First-principles data

An O atom (bonded to 1 In, 1 Ga and 2 Zn at 1.88 to 2.21 Å) in amorphous InGaZnO4 of low density (5.53 g/cm³) (defect-free, quenched sample 5) was studied in r2SCAN meta-GGA (remark: such values missed their lab check; a learned potential made the glass), where its ¹⁷O NMR quadrupolar coupling parameter C_Q equals -1.65 MHz and its η (EFG) equals 0.88.